Calculations on a Mo atom (bonded to 6 C) of intact adsorbed Mo(CO)6 on bare MgO(100) (coverage 0.71 per nm²) with r²SCAN ΔSCF on r²SCAN+rVV10 geometries (remark: not checked against measurements; a bond of the surface opens; less sure for a transition metal in a compound) yield a core-level Mo 3d5/2 binding-energy shift (relative to Mo bonded to 6 C in gaseous hexacarbonylmolybdenum) of -2.15 eV, an initial-state part of the Mo 3d5/2 shift (relative to Mo bonded to 6 C in gaseous hexacarbonylmolybdenum) of -1.24 eV and a final-state (screening) part of the Mo 3d5/2 shift (relative to Mo bonded to 6 C in gaseous hexacarbonylmolybdenum) of -0.91 eV. With PBEsol ΔSCF on r²SCAN+rVV10 geometries, we obtain for a Mo atom (bonded to 2 O and 2 Cl, and to S of the surface) of intact adsorbed MoO2Cl2 on bare zinc-blende ZnS(110) (coverage 0.82 × 10¹⁴ cm⁻²) (remark: not checked against measurements; less sure, as electrons probably drifted into a level that the hole pulls down; less sure for a transition metal in a compound) a core-level Mo 3d5/2 binding-energy shift (relative to Mo bonded to 2 O and 2 Cl in gaseous MoO2Cl2) of -2.31 eV. Calculations on a Mo atom (bonded to 6 F, and to O of the surface) of intact adsorbed MoF6 on β-phase Ga2O3 (010) facet with a hydroxyl layer of 5.8 terminally bound and 5.8 bridge-bonded OH per nm² (coverage 0.73 × 10¹⁴ cm⁻²) with HSE06 ΔSCF on r²SCAN+rVV10 geometries (remark: not checked against measurements; at best metastable, as a reacted form is lower; a bond of the surface opens; less sure, as electrons probably drifted into a level that the hole pulls down; less sure for a transition metal in a compound) yield a core-level Mo 3d5/2 binding-energy shift (relative to Mo bonded to 6 F in gaseous MoF6) of -3.61 eV.